crystal; space group; case; theory; result
orthorhombic Ba2 H1 O2 Pd1; Immm; (112) slab; r²SCAN+rVV10; surface energy 0.81 J/m²
tetragonal Pt5 Sc1 Si1; P4/mmm; (111) slab; PBEsol; work function 4.99 eV